Relaxed structures from a DFT study of one HF molecule in borosilicate glass with four B to 15 Si (modelled as Si30B8O72)

They can include metastable forms, forms that only their symmetry keeps from distorting, and reference structures, such as a clean host or a free molecule. Many lattices were held, and may come from another functional. Learned potentials proposed many of the starting structures, and made any amorphous part.

A cell of the film with one added HF (8 B, 1 F, 1 H, 72 O and 30 Si atoms), relaxed in r2SCAN+rVV10:
112
Lattice="11.7856 0.0793 0.0335 0.0795 11.3864 0.1625 0.0335 0.163 11.7142" pbc="T T T"
Si 0.348 0.462 0.08
Si 5.595 4.125 0.245
O 5.355 9.325 0.155
H 1.545 8.479 0.297
O 6.007 0.41 0.542
O 9.261 3.193 0.565
O 7.614 7.157 0.813
F 2.143 8.58 1.037
Si 8.559 8.432 1.168
Si 6.119 10.26 1.208
O 7.653 9.764 1.264
O 0.639 0.718 1.643
B 9.745 3.352 1.827
O 5.787 3.762 1.813
O 1.518 5.811 2.131
O 10.509 2.376 2.372
O 11.733 7.641 2.362
O 1.238 3.206 2.458
O 9.493 4.515 2.501
Si 0.251 1.927 2.639
O 9.219 8.257 2.625
O 5.367 10.132 2.631
B 1.171 7.031 2.664
O 3.595 4.369 2.982
Si 1.999 4.535 3.003
Si 5.09 3.834 3.263
Si 10.495 7.677 3.395
B 10.066 4.885 3.699
O 1.91 7.57 3.664
O 5.011 2.39 4.003
O 10.191 6.203 3.967
O 0.362 1.294 4.116
Si 5.202 9.549 4.114
O 2.959 0.804 4.195
O 5.931 4.789 4.261
O 6.157 8.252 4.307
O 1.352 10.143 4.334
O 1.576 4.826 4.54
O 10.527 3.959 4.593
O 3.72 9.12 4.554
Si 1.488 0.277 4.653
O 10.886 8.546 4.717
Si 2.151 8.774 4.692
Si 3.927 1.798 5.048
O 5.671 10.675 5.189
O 8.459 8.932 5.352
Si 7.171 7.991 5.537
O 7.509 6.41 5.573
O 3.07 2.99 5.71
Si 6.595 5.071 5.71
Si 2.003 4.17 5.957
Si 9.937 8.841 5.993
O 7.645 3.918 6.121
O 1.442 0.4 6.244
Si 10.859 4.049 6.187
O 1.765 8.259 6.18
O 4.577 0.978 6.291
B 5.009 11.052 6.332
O 0.601 3.568 6.542
O 10.712 5.594 6.628
O 5.414 5.273 6.806
O 10.405 10.167 6.774
O 9.756 3.122 6.941
O 2.745 5.274 6.877
B 8.386 3.222 7.039
O 6.572 8.377 6.981
O 9.879 7.71 7.143
O 4.644 10.153 7.298
B 9.886 6.374 7.357
O 4.144 7.511 7.447
Si 4.096 5.876 7.539
B 1.498 8.467 7.5
Si 5.216 8.699 7.76
Si 1.271 11.315 7.899
O 1.363 9.709 8.036
O 7.743 2.577 8.054
O 11.479 0.425 8.265
Si 10.284 10.808 8.261
O 8.854 11.545 8.345
O 9.121 5.838 8.376
O 1.313 7.409 8.357
O 2.339 0.579 8.645
Si 8.049 1.325 9.032
O 4.107 5.501 9.112
O 5.556 8.783 9.331
O 10.392 9.701 9.441
O 6.654 0.832 9.667
Si 9.827 5.532 9.805
O 11.218 6.335 9.79
O 10.2 3.971 9.934
Si 0.817 7.038 9.856
O 3.384 9.932 10.239
Si 3.028 11.516 10.23
O 9 1.674 10.284
O 4.205 1.048 10.418
O 1.935 6.092 10.549
Si 3.56 5.963 10.569
Si 4.585 8.914 10.625
O 0.486 8.369 10.788
Si 5.708 1.359 10.877
Si 9.994 2.738 10.947
Si 10.934 9.423 10.939
O 8.915 6.051 11.005
O 4.069 7.438 10.964
O 5.89 2.942 11.104
O 1.82 0.414 11.156
O 11.404 2.016 11.252
O 6.713 5.391 11.526
O 4.138 4.882 11.634
B 7.758 6.239 11.696
O 11.359 10.768 11.715
O 9.75 8.73 11.766

A cell of the film with one added HF (8 B, 1 F, 1 H, 72 O and 30 Si atoms), relaxed in r2SCAN+rVV10:
112
Lattice="11.7856 0.0793 0.0335 0.0795 11.3864 0.1625 0.0335 0.163 11.7142" pbc="T T T"
Si 0.316 0.461 0.07
Si 5.602 4.128 0.245
O 6.015 0.404 0.518
O 9.217 3.187 0.595
O 7.609 7.146 0.845
Si 8.574 8.443 1.186
Si 6.116 10.262 1.201
O 7.647 9.754 1.301
O 0.614 0.707 1.635
H 6.116 6.942 1.632
B 9.724 3.346 1.848
O 5.79 3.746 1.806
F 5.256 6.736 1.988
O 1.478 5.78 2.147
O 10.494 2.37 2.384
O 11.755 7.665 2.37
O 1.228 3.184 2.479
O 9.487 4.515 2.519
Si 0.236 1.908 2.644
O 9.228 8.245 2.639
O 5.341 10.137 2.613
B 1.162 6.999 2.683
O 3.585 4.354 2.977
Si 1.994 4.513 3.016
Si 5.091 3.848 3.254
Si 10.515 7.682 3.406
O 1.96 7.58 3.609
B 10.081 4.882 3.708
O 5.009 2.4 3.995
O 10.236 6.199 3.964
O 0.349 1.262 4.114
Si 5.214 9.55 4.102
O 2.957 0.806 4.191
O 5.942 4.783 4.261
O 6.202 8.282 4.29
O 1.379 10.127 4.321
Si 1.493 0.263 4.65
O 10.533 3.954 4.603
O 1.579 4.829 4.551
O 3.745 9.101 4.567
O 10.902 8.549 4.727
Si 2.174 8.758 4.684
Si 3.929 1.805 5.037
O 5.671 10.69 5.169
O 8.48 8.938 5.365
Si 7.187 8.001 5.535
O 7.518 6.419 5.564
O 3.064 2.986 5.708
Si 6.604 5.078 5.705
Si 2.006 4.168 5.967
Si 9.954 8.846 6.007
O 7.658 3.932 6.127
O 1.44 0.381 6.24
Si 10.86 4.047 6.199
O 1.757 8.224 6.155
O 4.583 0.988 6.281
B 5.014 11.063 6.315
O 0.604 3.571 6.555
O 10.704 5.593 6.632
O 5.424 5.284 6.801
O 10.416 10.175 6.783
O 2.756 5.265 6.888
O 9.759 3.12 6.953
B 8.39 3.233 7.05
O 6.573 8.384 6.975
O 9.898 7.715 7.156
O 4.647 10.162 7.28
B 9.887 6.378 7.365
O 4.138 7.521 7.409
Si 4.105 5.887 7.532
B 1.5 8.434 7.484
Si 5.207 8.705 7.739
Si 1.282 11.288 7.895
O 1.382 9.681 8.014
O 7.74 2.601 8.069
O 8.781 0.192 8.166
O 11.498 0.405 8.282
O 1.311 7.378 8.338
Si 10.282 10.818 8.271
O 9.11 5.848 8.38
O 2.356 0.558 8.63
Si 8.027 1.33 9.029
O 4.137 5.545 9.11
O 5.524 8.777 9.315
O 10.342 9.718 9.454
O 6.617 0.832 9.631
Si 9.824 5.521 9.801
O 11.248 6.248 9.762
Si 0.812 7.02 9.848
O 10.11 3.946 9.943
Si 3.017 11.54 10.238
O 8.939 1.65 10.32
O 3.384 9.962 10.294
O 4.184 1.083 10.436
O 1.938 6.071 10.533
Si 3.56 5.976 10.568
Si 4.577 8.921 10.621
O 0.438 8.336 10.736
Si 5.702 1.369 10.862
Si 10.938 9.402 10.93
Si 9.932 2.722 10.971
O 8.942 6.096 11.01
O 4.029 7.463 10.982
O 1.789 0.461 11.136
O 5.909 2.948 11.097
O 11.349 2.012 11.265
O 6.746 5.38 11.529
O 4.156 4.887 11.613
B 7.783 6.23 11.694
O 11.353 10.755 11.708
O 9.739 8.729 11.772
O 5.426 9.469 11.852

A cell of the film with one added HF (8 B, 1 F, 1 H, 72 O and 30 Si atoms), relaxed in r2SCAN+rVV10:
112
Lattice="11.7856 0.0793 0.0335 0.0795 11.3864 0.1625 0.0335 0.163 11.7142" pbc="T T T"
Si 0.284 0.455 0.055
Si 5.592 4.121 0.224
O 6.073 0.409 0.522
O 9.22 3.217 0.607
O 7.588 7.138 0.815
Si 8.549 8.399 1.18
Si 6.138 10.267 1.204
O 7.654 9.735 1.313
O 0.643 0.726 1.605
O 5.792 3.786 1.8
B 9.748 3.378 1.85
O 1.47 5.78 2.149
O 10.541 2.408 2.367
O 11.758 7.678 2.372
O 1.292 3.179 2.491
O 9.51 4.535 2.537
Si 0.273 1.919 2.626
O 9.209 8.195 2.636
O 5.343 10.151 2.615
B 1.161 7.006 2.675
O 3.612 4.417 2.997
Si 2.012 4.53 3.029
Si 5.105 3.854 3.252
Si 10.511 7.683 3.403
O 1.986 7.59 3.578
B 10.109 4.889 3.727
O 5.005 2.391 3.963
O 10.288 6.201 3.992
O 0.37 1.26 4.092
Si 5.207 9.571 4.104
O 2.973 0.763 4.186
O 5.959 4.777 4.266
O 6.18 8.293 4.297
O 1.366 10.116 4.328
Si 1.491 0.252 4.646
O 10.545 3.952 4.62
O 1.589 4.844 4.563
O 3.739 9.119 4.576
O 10.879 8.579 4.712
Si 2.171 8.75 4.679
Si 3.921 1.799 4.999
O 5.654 10.718 5.172
O 8.46 8.97 5.373
O 7.53 6.436 5.546
Si 7.181 8.014 5.535
O 3.052 2.973 5.662
Si 6.623 5.093 5.709
Si 2.015 4.167 5.974
Si 9.942 8.866 6
O 7.677 3.949 6.132
O 1.743 8.185 6.134
O 1.443 0.393 6.234
Si 10.874 4.049 6.214
O 4.581 1.012 6.287
B 5.015 11.067 6.329
O 0.618 3.563 6.562
O 10.735 5.597 6.649
O 5.446 5.326 6.796
O 10.41 10.187 6.79
O 2.78 5.243 6.899
O 9.77 3.128 6.969
O 6.56 8.386 6.976
B 8.399 3.241 7.058
O 9.898 7.719 7.132
O 4.662 10.18 7.3
B 9.9 6.385 7.36
O 4.122 7.527 7.392
Si 4.12 5.887 7.542
B 1.489 8.41 7.463
H 4.488 2.043 7.676
Si 5.195 8.698 7.746
Si 1.301 11.273 7.887
O 1.394 9.666 7.975
O 7.739 2.598 8.059
O 8.799 0.21 8.191
O 11.525 0.39 8.294
F 4.506 2.786 8.266
O 1.282 7.368 8.327
Si 10.291 10.822 8.284
O 9.116 5.86 8.369
O 2.411 0.514 8.602
Si 8.009 1.338 9.036
O 4.16 5.602 9.128
O 5.498 8.751 9.325
O 10.339 9.718 9.462
O 6.588 0.827 9.607
Si 9.811 5.521 9.798
O 11.241 6.243 9.782
Si 0.8 7.024 9.848
O 10.096 3.942 9.931
Si 3.005 11.49 10.24
O 3.345 9.904 10.296
O 8.877 1.677 10.352
O 4.175 0.986 10.52
O 1.944 6.095 10.53
Si 3.562 5.984 10.584
Si 4.569 8.904 10.645
O 0.433 8.345 10.733
Si 5.694 1.348 10.866
Si 10.92 9.395 10.945
Si 9.904 2.736 10.976
O 8.914 6.076 10.996
O 1.726 0.429 11.068
O 5.877 2.926 11.105
O 4.052 7.448 11.068
O 11.311 2.002 11.256
O 6.715 5.375 11.487
O 4.134 4.877 11.626
B 7.749 6.234 11.681
O 11.312 10.747 11.739
O 9.733 8.705 11.779
O 5.411 9.506 11.853

A cell of the film with one added HF (8 B, 1 F, 1 H, 72 O and 30 Si atoms), relaxed in r2SCAN+rVV10:
112
Lattice="11.7856 0.0793 0.0335 0.0795 11.3864 0.1625 0.0335 0.163 11.7142" pbc="T T T"
Si 0.366 0.516 0.056
Si 5.622 4.132 0.197
O 5.999 0.399 0.521
O 9.243 3.233 0.574
O 7.606 7.209 0.729
Si 8.566 8.462 1.127
Si 6.114 10.245 1.192
O 7.648 9.779 1.31
O 0.595 0.705 1.641
B 9.734 3.382 1.834
O 5.786 3.777 1.77
O 1.462 5.774 2.127
O 11.716 7.64 2.345
O 10.499 2.402 2.373
O 1.248 3.176 2.481
O 9.485 4.543 2.511
Si 0.231 1.917 2.643
O 9.178 8.206 2.6
O 5.319 10.103 2.595
B 1.129 6.995 2.654
O 3.593 4.395 2.952
Si 1.993 4.52 3.005
Si 5.088 3.846 3.221
Si 10.468 7.679 3.372
O 1.941 7.596 3.558
B 10.066 4.897 3.708
O 4.999 2.393 3.943
O 10.214 6.21 3.987
O 2.95 0.802 4.138
O 0.34 1.274 4.117
Si 5.188 9.537 4.09
O 5.937 4.784 4.231
O 6.143 8.246 4.302
O 1.348 10.135 4.294
O 1.582 4.842 4.541
O 3.708 9.113 4.547
Si 1.489 0.266 4.624
O 10.515 3.957 4.592
O 10.853 8.581 4.672
Si 2.137 8.762 4.651
Si 3.919 1.798 4.989
O 5.662 10.678 5.146
O 8.432 8.938 5.363
Si 7.146 7.996 5.546
O 7.485 6.414 5.58
O 3.059 2.983 5.654
Si 6.58 5.068 5.69
Si 1.991 4.149 5.948
Si 9.925 8.851 5.969
O 7.626 3.915 6.114
O 1.706 8.21 6.11
O 1.498 0.378 6.215
O 4.574 0.99 6.236
Si 10.854 4.036 6.184
B 4.989 11.06 6.28
O 0.594 3.529 6.518
O 10.738 5.581 6.629
O 10.4 10.173 6.749
O 5.385 5.253 6.773
O 9.739 3.124 6.939
O 2.725 5.219 6.909
B 8.371 3.238 7.04
O 6.528 8.392 6.985
O 9.898 7.704 7.101
O 4.596 10.165 7.239
B 9.895 6.372 7.329
O 4.092 7.505 7.302
B 1.49 8.425 7.447
Si 4.077 5.881 7.503
Si 5.129 8.695 7.699
Si 1.306 11.282 7.865
O 1.408 9.676 7.975
O 7.733 2.609 8.075
O 8.83 0.217 8.157
O 11.52 0.412 8.219
Si 10.314 10.808 8.242
O 9.102 5.842 8.331
O 1.321 7.376 8.31
O 2.354 0.547 8.633
Si 8.091 1.352 9.024
O 4.153 5.614 9.095
O 5.342 8.755 9.286
O 10.435 9.704 9.41
O 6.703 0.773 9.655
O 11.233 6.278 9.71
Si 9.817 5.537 9.758
Si 0.813 7.015 9.818
O 10.138 3.966 9.906
H 7.226 10.415 9.947
Si 2.942 0.18 10.084
F 7.763 9.666 10.155
O 4.258 1.05 10.334
O 8.982 1.681 10.319
O 3.292 9.972 10.38
O 1.926 6.035 10.489
Si 3.546 5.976 10.557
Si 4.49 8.916 10.649
O 0.477 8.32 10.73
Si 5.736 1.354 10.855
Si 10.995 9.418 10.907
Si 9.97 2.767 10.959
O 8.929 6.093 10.96
O 5.943 2.935 11.068
O 3.969 7.456 11.062
O 1.875 0.639 11.175
O 11.384 2.063 11.266
O 6.731 5.405 11.481
O 4.159 4.867 11.575
B 7.765 6.279 11.637
O 11.476 10.791 11.61
O 9.819 8.799 11.808
O 5.399 9.488 11.826

A cell of the film with one added HF (8 B, 1 F, 1 H, 72 O and 30 Si atoms), relaxed in r2SCAN+rVV10:
112
Lattice="11.7856 0.0793 0.0335 0.0795 11.3864 0.1625 0.0335 0.163 11.7142" pbc="T T T"
Si 0.292 0.515 0.032
Si 5.615 4.13 0.27
O 6.053 0.399 0.545
O 9.346 3.435 0.675
O 7.604 7.18 0.804
Si 8.587 8.419 1.188
Si 6.176 10.23 1.165
O 7.716 9.775 1.295
O 0.558 0.707 1.607
O 5.813 3.769 1.834
B 9.837 3.518 1.938
O 1.382 5.669 2.182
O 11.7 7.601 2.393
O 10.543 2.481 2.452
O 5.337 10.018 2.528
O 1.328 3.08 2.571
O 9.621 4.676 2.626
Si 0.247 1.873 2.677
B 1.092 6.906 2.695
O 9.182 8.181 2.664
O 3.61 4.401 3.003
Si 2.006 4.463 3.074
Si 5.092 3.81 3.273
Si 10.488 7.724 3.459
O 1.927 7.476 3.59
O 4.987 2.332 3.932
B 10.147 4.986 3.857
Si 5.23 9.446 4.028
O 2.936 0.744 4.12
O 0.319 1.138 4.108
O 10.274 6.294 4.191
O 6.255 8.203 4.215
O 5.937 4.714 4.31
O 1.43 10.032 4.307
O 3.775 8.92 4.459
Si 1.501 0.172 4.627
O 1.602 4.785 4.612
O 10.56 4.004 4.706
Si 2.2 8.648 4.657
O 10.853 8.73 4.684
Si 3.921 1.716 4.98
O 5.645 10.604 5.082
Si 7.157 7.937 5.531
O 8.444 8.887 5.471
O 7.514 6.361 5.588
O 3.085 2.907 5.663
Si 6.61 5.021 5.747
Si 2.026 4.061 6
Si 9.952 8.909 6.023
O 1.765 8.103 6.12
O 1.487 0.299 6.218
O 4.556 0.89 6.212
O 7.676 3.883 6.162
B 4.974 10.957 6.234
Si 10.921 4.015 6.293
O 0.642 3.422 6.58
O 5.432 5.211 6.848
O 10.907 5.551 6.782
O 10.325 10.256 6.822
O 6.41 8.288 6.909
O 9.782 3.128 7.029
O 2.764 5.101 6.984
O 4.37 9.999 7.032
B 8.416 3.252 7.122
O 10.116 7.728 7.1
B 10.048 6.408 7.376
O 4.036 7.394 7.446
B 1.516 8.322 7.45
Si 4.102 5.772 7.59
Si 5.04 8.653 7.64
F 6.658 11.06 7.55
Si 1.385 11.183 7.874
O 1.433 9.576 7.971
O 7.774 2.694 8.192
O 11.637 0.328 8.325
O 9.179 5.945 8.347
O 1.295 7.291 8.326
Si 10.354 10.842 8.336
O 8.986 0.38 8.4
H 6.424 11.403 8.419
O 2.482 0.422 8.6
Si 8.097 1.456 9.174
O 4.177 5.46 9.174
O 5.353 8.898 9.201
O 10.356 9.671 9.454
O 6.647 0.846 9.636
Si 9.819 5.565 9.79
O 10.057 3.975 9.916
O 11.272 6.23 9.855
Si 0.835 7.006 9.864
Si 3.014 11.521 10.279
O 4.226 1.017 10.438
O 3.296 9.938 10.5
O 8.773 1.824 10.583
Si 3.599 5.965 10.604
O 1.984 6.098 10.565
Si 4.565 8.935 10.61
O 0.485 8.345 10.726
Si 5.714 1.358 10.902
O 8.889 6.144 10.945
Si 10.971 9.391 10.933
O 4.128 7.442 10.993
O 1.769 0.631 11.08
O 5.884 2.939 11.123
Si 9.913 2.852 11.056
O 11.295 2.058 11.26
O 6.741 5.378 11.531
O 11.393 10.782 11.637
O 4.16 4.898 11.691
B 7.755 6.271 11.678
O 5.558 9.494 11.723
O 9.812 8.729 11.829

A cell of the film with one added HF (8 B, 1 F, 1 H, 72 O and 30 Si atoms), relaxed in r2SCAN+rVV10:
112
Lattice="11.4489 -0.1005 -0.371 -0.1003 11.3766 -0.0489 -0.3715 -0.049 11.5936" pbc="T T T"
O 6.874 5.47 -0.116
O 10.385 7.181 0.114
Si 2.626 10.571 0.099
O 6.942 1.953 0.383
O 0.919 5.423 0.387
Si 4.944 8.84 0.364
O 4.144 7.467 0.706
Si 10.185 8.676 0.71
O 11.296 3.346 0.808
O 4.01 10.076 0.823
B 0.991 4.165 0.916
O 6.42 8.813 0.999
O 2.188 3.593 1.189
O 9.031 4.665 1.291
Si 7.498 5.166 1.341
O 1.705 11.159 1.293
O 4.569 2.639 1.562
Si 6.185 2.492 1.699
O 8.945 8.641 1.737
Si 10.204 3.77 1.924
O 0.054 9.22 1.898
O 4.147 5.214 1.957
Si 3.505 3.734 2.094
O 6.716 3.973 2.081
O 7.392 6.559 2.138
Si 3.815 6.773 2.118
Si 7.458 8.176 2.078
O 11.046 0.227 2.326
Si 0.674 10.62 2.417
O 2.273 6.99 2.56
O 9.729 2.444 2.713
O 6.459 1.465 2.922
O 10.985 4.739 2.955
O 4.735 7.451 3.254
Si 10.528 1.239 3.462
O 7.02 8.738 3.523
O 3.108 3.543 3.661
B 10.673 5.824 3.709
O -0.043 7.062 3.889
O 1.365 10.348 3.863
Si 1.576 6.999 4.019
Si 5.538 8.522 4.143
O 4.787 9.948 4.16
O 9.514 0.543 4.506
Si 6.011 1.576 4.469
O 0.343 1.876 4.708
O 9.752 5.759 4.722
O 4.611 0.834 4.81
O 5.883 3.139 4.835
O 1.956 5.655 4.82
O 1.982 8.306 4.872
B 1.208 9.444 4.885
B 4.294 10.882 5.015
Si 2.809 4.311 5.061
O 7.127 0.943 5.437
O 5.711 7.908 5.604
Si 8.683 1.081 5.786
O 4.152 4.767 5.833
O 0.304 9.655 5.893
O 2.037 3.304 6.048
Si 1.147 1.973 6.107
O 9.13 2.606 6.171
Si 5.529 3.992 6.152
O 3.655 10.494 6.164
Si 10.249 5.826 6.27
O 2.073 0.716 6.415
O 6.674 5.091 6.407
O 11.021 4.444 6.616
O -0.238 7.197 6.841
Si 11.136 8.691 6.768
O 9.579 9.076 6.981
O 6.967 9.769 7.024
B 2.825 11.229 6.97
O 8.979 0.198 7.096
Si 10.351 3.072 7.15
Si 6.083 8.414 7.074
O 9.023 5.827 7.295
O 0.095 2.056 7.375
O 5.384 3.002 7.425
Si 7.462 5.818 7.603
Si 8.469 10.104 7.568
O 7.037 7.346 7.804
O 4.695 8.449 7.873
O 2.807 11.013 8.324
O 0.561 9.092 8.457
H -0.064 0.916 8.696
O 9.853 3.12 8.668
Si 5.255 2.502 8.958
O 7.155 5.051 8.989
O 3.945 1.6 9.11
O 2.616 7.61 9.249
O 8.421 10.075 9.162
Si 4.212 7.79 9.253
B 3.2 0.495 9.399
O 6.595 1.672 9.373
F -0.19 0.38 9.469
O 4.907 6.356 9.542
Si 1.216 8.287 9.697
B 9.407 3.73 9.817
O 5.096 3.777 9.953
Si 5.896 5.18 10.017
O 9.861 4.982 10.145
O 0.181 7.094 10.067
O 4.706 8.863 10.359
B 8.767 10.55 10.388
O 8.525 3.036 10.608
O 2.766 0.282 10.67
Si 7.553 1.731 10.691
Si 10.851 6.091 10.786
O 8.426 0.39 10.882
O 1.494 9.287 10.946
O 9.523 9.748 11.189

A cell of the film with one added HF (8 B, 1 F, 1 H, 72 O and 30 Si atoms), relaxed in r2SCAN+rVV10:
112
Lattice="11.4489 -0.1005 -0.371 -0.1003 11.3766 -0.0489 -0.3715 -0.049 11.5936" pbc="T T T"
H 11.386 1.738 -0.064
O 6.853 5.473 -0.126
O 10.366 7.177 0.138
Si 2.648 10.585 0.11
Si 4.982 8.861 0.343
O 6.92 1.992 0.356
O 0.872 5.403 0.467
O 4.162 7.503 0.694
Si 10.174 8.676 0.738
O 11.262 3.287 0.826
O 4.066 10.114 0.785
B 0.963 4.137 0.949
O 6.458 8.815 0.983
O 2.145 3.54 1.202
O 8.994 4.622 1.276
Si 7.471 5.163 1.33
O 1.776 11.149 1.35
O 4.548 2.638 1.524
Si 6.162 2.502 1.678
O 8.967 8.63 1.802
Si 10.163 3.759 1.945
O 4.084 5.222 1.874
O 0.059 9.243 1.886
Si 3.49 3.73 2.066
O 6.668 3.989 2.079
O 7.398 6.554 2.129
Si 3.804 6.786 2.086
Si 7.466 8.173 2.087
O 11.083 0.271 2.297
Si 0.69 10.628 2.427
O 2.27 7.049 2.53
O 9.719 2.436 2.751
O 6.452 1.469 2.889
O 10.958 4.76 2.927
O 4.74 7.399 3.247
Si 10.577 1.248 3.476
O 7 8.727 3.523
O 3.141 3.554 3.641
B 10.678 5.838 3.71
O -0.034 7.071 3.879
O 1.323 10.357 3.897
Si 1.586 7.024 3.996
Si 5.518 8.492 4.135
O 4.748 9.907 4.137
Si 6.045 1.562 4.449
O 9.609 0.519 4.538
O 0.405 1.918 4.67
O 9.78 5.769 4.74
O 4.66 0.802 4.8
O 5.906 3.12 4.831
O 1.985 5.671 4.768
O 1.985 8.314 4.874
B 1.212 9.451 4.92
Si 2.846 4.337 5.034
B 4.305 10.859 5.004
O 7.191 0.932 5.379
O 5.703 7.892 5.599
Si 8.735 1.074 5.787
O 4.199 4.804 5.783
O 2.08 3.345 6.034
O 0.352 9.663 5.963
Si 1.189 2.009 6.091
Si 5.548 3.993 6.133
O 9.168 2.598 6.173
O 3.671 10.486 6.16
Si 10.271 5.833 6.293
O 2.147 0.761 6.35
O 6.715 5.067 6.399
O 11.037 4.456 6.636
Si 11.135 8.696 6.806
O -0.212 7.205 6.872
B 2.839 11.25 6.942
O 9.565 9.066 6.95
O 6.954 9.761 7.029
O 8.973 0.191 7.107
Si 6.07 8.404 7.067
Si 10.403 3.053 7.15
O 0.146 2.074 7.334
O 9.038 5.857 7.311
O 5.351 3.017 7.409
Si 7.473 5.815 7.603
Si 8.462 10.092 7.555
O 7.019 7.335 7.801
O 4.675 8.442 7.854
O 2.776 11.031 8.296
O 0.484 9.11 8.546
O 9.874 3.126 8.659
Si 5.227 2.513 8.94
O 7.148 5.051 8.988
O 3.921 1.608 9.105
Si 4.204 7.797 9.244
O 8.465 10.052 9.15
O 6.572 1.688 9.345
O 2.604 7.647 9.254
B 3.166 0.506 9.379
O 4.884 6.356 9.53
Si 1.204 8.291 9.745
B 9.42 3.708 9.808
O 5.073 3.785 9.939
Si 5.878 5.183 10.003
O 0.208 7.07 10.13
O 9.862 4.962 10.171
O 4.742 8.863 10.337
B 8.716 10.523 10.4
O 2.725 0.283 10.647
O 8.542 2.993 10.59
Si 7.522 1.725 10.667
Si 10.834 6.078 10.824
O 8.313 0.34 10.882
O 1.499 9.287 10.994
F -0.32 1.19 11.177
O 9.456 9.732 11.224

A cell of the film with one added HF (8 B, 1 F, 1 H, 72 O and 30 Si atoms), relaxed in r2SCAN+rVV10:
112
Lattice="11.4489 -0.1005 -0.371 -0.1003 11.3766 -0.0489 -0.3715 -0.049 11.5936" pbc="T T T"
O 6.82 5.35 -0.127
Si 2.567 10.603 0.089
O 10.471 7.181 0.181
O 6.96 1.934 0.375
O 0.939 5.37 0.381
Si 4.9 8.898 0.358
O 4.078 7.534 0.684
Si 10.174 8.675 0.723
O 11.278 3.327 0.841
O 3.971 10.149 0.791
B 0.988 4.117 0.926
O 6.352 8.873 1.038
O 2.173 3.514 1.191
O 9.017 4.648 1.289
Si 7.478 5.137 1.319
O 1.652 11.195 1.289
O 4.587 2.622 1.555
Si 6.203 2.473 1.699
O 8.905 8.652 1.71
O 4.108 5.217 1.819
O 0.01 9.265 1.936
Si 10.192 3.782 1.953
Si 7.421 8.173 2.045
Si 3.513 3.727 2.053
O 6.72 3.953 2.103
O 7.358 6.557 2.06
Si 3.773 6.766 2.062
O 11.021 0.269 2.367
Si 0.642 10.66 2.44
O 2.239 6.972 2.541
O 9.723 2.479 2.791
O 6.499 1.437 2.911
O 10.979 4.782 2.947
O 4.712 7.391 3.215
Si 10.563 1.29 3.525
O 7.005 8.67 3.524
O 3.153 3.605 3.633
B 10.687 5.829 3.757
O -0.045 7.081 3.947
O 1.348 10.385 3.878
Si 1.578 7.015 4.017
Si 5.503 8.473 4.101
O 4.763 9.905 4.095
Si 6.067 1.563 4.464
O 9.619 0.592 4.637
O 0.419 1.945 4.687
O 4.691 0.786 4.802
O 5.88 3.125 4.798
O 1.98 5.684 4.83
O 9.803 5.717 4.797
O 2.005 8.334 4.839
B 1.224 9.464 4.889
Si 2.864 4.356 5.044
B 4.325 10.842 4.979
O 7.203 1 5.453
O 5.629 7.88 5.575
O 4.218 4.826 5.791
Si 8.739 1.119 5.89
O 0.345 9.655 5.927
O 2.127 3.337 6.041
Si 1.226 2.009 6.093
Si 5.555 3.985 6.117
O 3.688 10.459 6.134
O 2.175 0.746 6.321
O 9.192 2.618 6.336
Si 10.293 5.811 6.346
O 6.752 5.029 6.374
O 11.092 4.46 6.726
Si 11.132 8.704 6.781
O -0.217 7.208 6.894
O 9.558 9.079 6.928
B 2.859 11.227 6.913
Si 6.042 8.383 7.03
O 6.932 9.743 6.983
O 8.934 0.19 7.201
Si 10.484 3.05 7.249
O 0.206 2.063 7.359
O 5.348 2.987 7.378
O 9.054 5.818 7.361
Si 8.426 10.061 7.539
Si 7.477 5.789 7.591
O 7.032 7.321 7.716
O 4.688 8.441 7.875
O 2.784 11.007 8.267
O 0.468 9.138 8.524
O 10.057 3.079 8.795
Si 5.202 2.512 8.918
O 7.1 5.042 8.965
O 3.913 1.584 9.096
O 2.586 7.669 9.239
O 8.379 9.896 9.161
Si 4.189 7.818 9.265
B 3.139 0.492 9.351
O 6.551 1.703 9.353
O 4.871 6.386 9.573
Si 1.178 8.297 9.72
H 7.864 8.352 9.798
B 9.469 3.709 9.865
O 5.008 3.8 9.882
Si 5.848 5.18 9.996
O 0.179 7.072 10.079
O 9.837 4.986 10.202
F 7.64 7.673 10.425
O 4.677 8.914 10.352
B 8.73 10.497 10.366
O 2.632 0.286 10.602
O 8.526 3.011 10.581
O 8.389 0.361 10.748
Si 7.529 1.732 10.651
Si 10.867 6.074 10.818
O 1.435 9.289 10.983
O 9.52 9.758 11.187
